Y₄InAl (space group P-6m2) by DFT-HSE06 => B0 57 GPa
L10 MnPd (space group P4/mmm), +0.5% biaxial strain in the (001) plane by DFT (LDA) => total magnetic moment per atom 0.00 μ_B/atom
BaZrO₃ (barium zirconate) (space group I4/mcm), +1.5% biaxial strain in the (001) plane by DFT-PBEsol => static dielectric constant 105.0; vs experiment: unstrained BaZrO3 (perovskite, Pm-3m): static permittivity = 43 (298 K)
Mg2Hg2Se3Te (space group R3m), +1% biaxial strain in the (11-20) plane by MACE-MPA-0 (machine-learned potential) (remark: without LO-TO splitting) => highest-frequency Γ mode without LO–TO splitting 282 1/cm